Compound & Space group & Case & Functional & Result \\
\hline
Ag$_{2}$GaInS$_{4}$ & I$\bar{4}$ & - & MACE-MPA-0 (machine-learned potential) & E$_{f}$ -0.49 eV per atom \\
GeO$_{4}$Si & C2/c & - & r2SCAN & volume per atom 12.4 Å^3/atom \\
Al$_{3}$InN$_{4}$ & Pm & - & EV93 & calculated band gap 2.38 eV \\
AsBaPd & P$\bar{6}$m2 & cell parameters taken from LiBaAs & PBEsol & mean NN distance 2.869 angstrom; average nearest-neighbor distance at the 3-coordinate Pd site 2.587 angstrom \\